DFT results

According to r²SCAN+D4, monoclinic CdF2·2H2O (#12) has a calculated band gap of 4.54 eV.